DFT results

According to r2SCAN with spin–orbit coupling, Rh₂FeGa (space group Fm-3m) has a spin magnetisation of 0.97 T.